Calculated properties

amorphous InGaZnO4 quenched at 3 K/ps, O atom (bonded to 1 In and 2 Ga; 2.50 Å from the defect) at an O vacancy holding two H (charge 0; as two H on metals; the missing O was bonded to 1 In, 1 Ga and 1 Zn; nearest metals Zn at 2.1 Å, In at 2.1 Å, Zn at 2.7 Å, Ga at 3.0 Å and Ga at 3.1 Å)
functional: r²SCAN
remark: such values missed their lab check; a learned potential made the glass
¹⁷O quadrupole coupling constant (C_Q): 5.52 MHz
asymmetry parameter η of the electric field gradient tensor: 0.45